DFT results

According to transition-state theory on rev-vdW-DF2//r2SCAN+rVV10, the reaction O-AlMeCl* + H → O-AlCl(CH2)* + H2 (hydrogen abstraction by a radical; following O-H* + AlMe2Cl → O-AlMeCl* + CH4; the grafted Al is bonded to one O and one OH of the surface) on α-cristobalite SiO2(101) with 4.9 single silanols per nm² (1.63 nm² cell) (remark: not checked against measurements) has a log10 of the pseudo-first-order rate constant (s⁻¹) for reaction of a free site with the gas at 1 Torr and 100 °C of 4.4, a log10 of the pseudo-first-order rate constant (s⁻¹) for reaction of a free site with the gas at 1 Torr and 200 °C of 4.3, a log10 of the pseudo-first-order rate constant (s⁻¹) for reaction of a free site with the gas at 1 Torr and 300 °C of 4.3 and a log10 of the pseudo-first-order rate constant (s⁻¹) for reaction of a free site with the gas at 1 Torr and 400 °C of 4.2.

At the transition-state theory on rev-vdW-DF2//r2SCAN+rVV10 level, the etch step Br2(g) → Br (held as an anion, near the surface but with no covalent bond to it) + Br (on a further Si and a further Si), with the surface's Si-Si parted (the first reaction of Br2 near the Si-Si back bond of (*Si)2(*SiH)SiBr) on H-terminated Si(100)-(2×1) (one H per dimer atom) (simulation cell of 1.18 nm²) (remark: r2SCAN+rVV10 missed its lab check on barriers; another bond may react more easily) shows a log₁₀[r(1 Torr, 25 °C)/s⁻¹] for reaction from the gas phase (r per free site) of 3.0, a log₁₀[r(1 Torr, 250 °C)/s⁻¹] for reaction from the gas phase (r per free site) of 2.4, a log₁₀[r(1 Torr, 600 °C)/s⁻¹] for reaction from the gas phase (r per free site) of 2.2, a log10(k/s⁻¹) for barrier crossing from the adsorbed state at 25 °C of 6.9, a log10(k/s⁻¹) for barrier crossing from the adsorbed state at 250 °C of 9.0 and a log10(k/s⁻¹) for barrier crossing from the adsorbed state at 600 °C of 10.1.

At the transition-state theory on HSE06-D3(BJ)//r2SCAN+rVV10 with a ωB97M-V cluster correction level, the etch step (*Ge)GeHF2 + HCl(g) → *GeH + GeHClF2(g) (HCl breaking the last Ge-Ge back bond) on H-covered Ge(111) with one adatom bound to each topmost Ge (simulation cell of 1.25 nm²) (remark: r2SCAN+rVV10 missed its lab check on barriers) shows a log₁₀[r(1 Torr, 25 °C)/s⁻¹] for reaction from the gas phase (r per free site) of -23.7, a log₁₀[r(1 Torr, 250 °C)/s⁻¹] for reaction from the gas phase (r per free site) of -12.2, a log₁₀[r(1 Torr, 600 °C)/s⁻¹] for reaction from the gas phase (r per free site) of -6.0, a log10(k/s⁻¹) for barrier crossing from the adsorbed state at 25 °C of -18.5, a log10(k/s⁻¹) for barrier crossing from the adsorbed state at 250 °C of -5.4 and a log10(k/s⁻¹) for barrier crossing from the adsorbed state at 600 °C of 1.6.